Within r²SCAN+D3(BJ), a two-dimensional (2D) nanosheet of Sn2S3Se in Cm (N = 2 layers) (remark: doubtful) is found to have an ionization energy of 6.46 eV.